With r²SCAN+D3(BJ), we obtain for C$_{14}$H$_{14}$F$_{2}$N$_{2}$OZn (P-1) a formation energy of -0.32 eV/atom.

Calculations on BaCaSn2O6 (P4/mmm, No. 123) with RPA@r²SCAN yield a formation energy of -2.45 eV/atom.

Calculations on Pt$_{2}$MnSe$_{6}$ (C2/m) (FM) with r²SCAN+rVV10 yield a volume of 22.4 Å³/atom.

With evGW@r²SCAN, we obtain for TiSn3S7Se (R3m) (+2% uniaxial strain along [0001], other dimensions held) a calculated band gap of 1.68 eV.

With DFT-LDA, we obtain for CaSbNO2 (I4/mcm) a volume of 12.1 Å³/atom.

Calculations on PtCr$_{2}$WC (P4/mmm) (+1% biaxial strain parallel to (001)) with SevenNet-l3i5 (machine-learned potential) yield a volume of 12.8 Å³/atom.

With PET-OMat-S (machine-learned potential), we obtain for SnPdSc (P-62m) a volume of 19.8 Å³/atom.

Calculations on CuCd2GaS4 (Pmn21) with GGA-PBEsol yield a hole mass (harmonic mean over directions) of 0.389 m_e and a median energy of the optical transitions of 5.115 eV.

Calculations on Pt$_{4}$Ti$_{3}$Mg (R-3m) (cell parameters taken from MgTi$_{3}$Co$_{4}$) with r2SCAN meta-GGA yield a mean distance to the nearest neighbour of 2.501 Å and a mean distance from the Pt site to its 14 nearest neighbours of 2.755 Å.

With HSE06 hybrid DFT, we obtain for In$_{9}$BiNi$_{5}$ (P31m) a density of states within about 0.4 eV of the Fermi level of 0.316 states/eV per atom.

With MACE-MPA-0 (machine-learned potential), we obtain for Ni$_{2}$CuSrF$_{8}$ (Cmmm) (remark: without LO-TO splitting) a highest zone-center phonon frequency of 436 cm-1.

Calculations on SeO$_{4}$ (C2/c) with rVV10 (remark: not the ground state) yield a volume of 15.0 Å³/atom.

With DFT-LDA, we obtain for C49 HfGe$_{2}$ a density of states within about 0.2 eV of the Fermi level of 0.280 states/eV per atom.

With optPBE-vdW, we obtain for Ga$_{2}$In$_{2}$PSb$_{3}$ (P3m1) (-1.6% biaxial strain parallel to (0001)) a volume of 30.5 Å³/atom.

In experiments on unstrained ZnSiO3 (amorphous), the refractive index is 1.65 (at 589 nm). With AM05, we obtain for ZnSiO$_{3}$ (Ibam) (+1% [001] uniaxial strain) a mean electronic relative permittivity of 2.672 and a long-wavelength refractive index (mean over directions) of 1.635.

Calculations on Ni$_{2}$MnTa (P4/mmm) with PET-OMat-S (machine-learned potential) (remark: without LO-TO splitting) yield a highest zone-center phonon frequency of 257 cm-1.